Calculated properties

crystal; space group; system; functional; result
rock-salt tin(II) selenide; Fm-3m; uniaxially strained by +1.5% along [001]; LDA; frequency of the lowest Γ-point optical mode (negative values denote imaginary frequencies) 15.43 1/cm
intermetallic MnCo2; Fd-3m; -; PET-OMat-S (machine-learned potential); "VRH shear modulus G 51.39 GPa; Hill Young's modulus E_H 139.0 GPa; second-order elastic constant C11 196.6 GPa; second-order elastic constant C12 136.7 GPa; second-order elastic constant C44 73.82 GPa; Voigt-Reuss-Hill Poisson ratio ν_VRH 0.352"